DFT results

Calculations on monoclinic Fe₂(TeO₃)Cl₂ (space group #11) with r2SCAN+U+rVV10 yield a calculated band-gap energy of 2.7 eV.
Calculations on tetragonal Mg₆MnCrO₈ (space group #123) with r2SCAN+U yield a calculated band-gap energy of 0.0 eV.
Calculations on Ra2OsO5(OH) (space group Cm) with hybrid DFT (HSE06) yield a calculated band-gap energy of 1.4 eV.
With hybrid DFT (HSE06), we obtain for tetragonal NaRuO₄ (space group #88) a calculated band-gap energy of 1.4 eV.
With hybrid DFT (HSE06), we obtain for Hf3Ni4As4 (space group Pm) a calculated band-gap energy of 0.0 eV.
With hybrid DFT (HSE06), we obtain for orthorhombic Y₃AlTe₆ (space group #36) a calculated band-gap energy of 1.7 eV.
Calculations on monoclinic Cu₃Ti₂Nb₂O₁₂ (space group #12) with hybrid DFT (HSE06) yield a calculated band-gap energy of 3.0 eV.
With r2SCAN+rVV10, we obtain for monoclinic Cs₂CeBi₂S₆ (space group #12) a calculated band-gap energy of 1.0 eV.
With DFT (r2SCAN), we obtain for orthorhombic Sr₂Cu₉Al (space group #65) a calculated band-gap energy of 0.0 eV.
With DFT (r2SCAN), we obtain for monoclinic La₂Pd₂Ge (space group #15) a calculated band-gap energy of 0.0 eV.
With hybrid DFT (HSE06), we obtain for Cu2NiMn3(PO4)6 (space group P1) a calculated band-gap energy of 1.9 eV.
Calculations on cubic La₃Bi₃O₁₁ (space group #201) with hybrid DFT (HSE06) yield a calculated band-gap energy of 0.0 eV.
Calculations on ScPuBr5 (space group P21/m) with hybrid DFT (HSE06) yield a calculated band-gap energy of 0.4 eV.
Calculations on monoclinic Li₄CrF₆ (space group #14) with hybrid DFT (HSE06) yield a calculated band-gap energy of 4.5 eV.
With hybrid DFT (HSE06), we obtain for monoclinic KNiScS₃ (space group #11) a calculated band-gap energy of 1.4 eV.
With hybrid DFT (HSE06), we obtain for tetragonal Fe₂CoZnN (space group #123) a calculated band-gap energy of 0.0 eV.
Calculations on tetragonal VCoRhGe (space group #119) with DFT (r2SCAN) yield a calculated band-gap energy of 0.0 eV.
Calculations on cubic Y₁₁Mn₁₂C₁₈ (space group #217) with DFT (r2SCAN) yield a calculated band-gap energy of 0.0 eV.
Calculations on Cu3(SeO3)2Br2 (space group C2/m) with hybrid DFT (HSE06) yield a calculated band-gap energy of 2.7 eV.
Calculations on trigonal Cs₃NaOs₂O₈ (space group #164) with hybrid DFT (HSE06) yield a calculated band-gap energy of 2.5 eV.
Calculations on ZrTaRu2 (space group P4/mmm) with DFT (r2SCAN) yield a calculated band-gap energy of 0.0 eV.
With r2SCAN+rVV10, we obtain for orthorhombic LiTl₂CuSe₂ (space group #72) a calculated band-gap energy of 0.5 eV.
With r2SCAN+rVV10, we obtain for orthorhombic Au₂SnTe₃ (space group #44) a calculated band-gap energy of 0.0 eV.
With hybrid DFT (HSE06), we obtain for orthorhombic C₆H₈MnN₁₀O₂ (space group #41) a calculated band-gap energy of 4.3 eV.
Calculations on orthorhombic YNbRh₂Sb₂ (space group #31) with hybrid DFT (HSE06) yield a calculated band-gap energy of 1.1 eV.
Calculations on Cs2NpNb3O12 (space group R-3m) with hybrid DFT (HSE06) yield a calculated band-gap energy of 2.5 eV.
With DFT (r2SCAN), we obtain for cubic Fr₂RbCmF₆ (space group #225) a calculated band-gap energy of 3.6 eV.
Calculations on trigonal Mg₂VO₃ (space group #164) with hybrid DFT (HSE06) yield a calculated band-gap energy of 3.1 eV.
With hybrid DFT (HSE06), we obtain for monoclinic Na₃SiO₃(OH)·H₂O (space group #14) a calculated band-gap energy of 5.8 eV.
With hybrid DFT (HSE06), we obtain for tetragonal SrTe₂ (space group #140) a calculated band-gap energy of 0.9 eV.
Calculations on trigonal KBiSnI₆ (space group #149) with hybrid DFT (HSE06) yield a calculated band-gap energy of 2.6 eV.
Calculations on TlCu6O8I (space group Fm-3m) with DFT (r2SCAN) yield a calculated band-gap energy of 0.0 eV.